Mg2Cd2ZnS5 in Imm2; r2SCAN; formation energy from the elements: -1.18 eV/atom
Hf2TaIn in P4/mmm; rSCAN; theoretical band-gap energy: 0.00 eV